Compound	Symmetry	System	Functional	Remark	Result
PdBi	P63/mmc	-	r²SCAN	-	near-Fermi-level density of states (DOS, window half-width ≈ 0.2 eV) 0.439 states/eV per atom; mean magnitude of the group velocity on the Fermi surface 9.302 10⁵ m/s
MnFeSSe	-	two-dimensional structure, uniaxially strained in-plane by +1.2%, normal to a shortest lattice vector	DFT-LDA	doubtful	calculated energy gap 0.00 eV
In2PSb	R3m	-	r2SCAN+D3(BJ)	doubtful: it includes the strain energy of another functional's geometry	ΔHf -0.22 eV per atom
Cd4HgTe5	Imm2	[100] axis strained uniaxially by +1.5%	GGA-PBEsol	-	average volume per atom 34.4 Å3/atom
RhCuAl2	P4mm	-	r²SCAN	-	ΔHf -0.52 eV per atom
Si2CO6	C222	under 7.5 GPa	GGA-PBEsol	-	me* 0.55 mₑ
Hg2SeTe	R3m	-	optB88-vdW	-	minimum optical phonon frequency ω_min at the Γ point (imaginary modes negative) 16.03 cm^-1
Hf3ZrO8	P-42m	under biaxial strain of +1.6% in the (001) plane	CHGNet 0.3.0 (machine-learned potential)	-	energy relative to the unstrained structure 8.770 meV per atom; average in-plane normal stress (+ tensile, − compressive) 7.653 GPa
PdNi2	P-3m1	-	SevenNet-l3i5 (machine-learned potential)	-	minimum optical phonon frequency ω_min at the Γ point (imaginary modes negative) 83.70 cm^-1
VAsCl	-	sheet, on the lattice of VAsBr	GGA-PBE	doubtful	E_vac − EF 5.02 eV
InAlO3	R-3c	-	DFT-LDA	-	calculated energy gap 1.89 eV
CaCdBr4	C2/m	on the lattice of CaCdCl4	PBEsol+D3	-	bulk modulus 66 GPa